First-principles data

When the (010) Cs2TeO2F4 surface in C2/m (9.4 Å film) is calculated with PBEsol, the theoretical energy band gap is 2.95 eV. We ran mBEEF on the (100) CuAl2-type Ta2Ni surface (9.2 Å film) and found that its vacuum work function is 3.71 eV.